DFT results

single Nb atom adsorbed at an A-type, square-microfaceted step of Pt(111)
functional: r2SCAN+rVV10
remark: this method missed its lab check on barriers; the adatom is metastable, as it's lower once it enters or rearranges the surface; the program warned about an electronic state; the slab's magnetism may be an artefact
activation energy for adatom hopping along the foot of the step: 0.970 eV
descent saddle-point energy for the hop mechanism, relative to the upper-edge adsorption site: 1.170 eV
exchange barrier for interlayer transport down the step, measured from the upper-edge site: 0.009 eV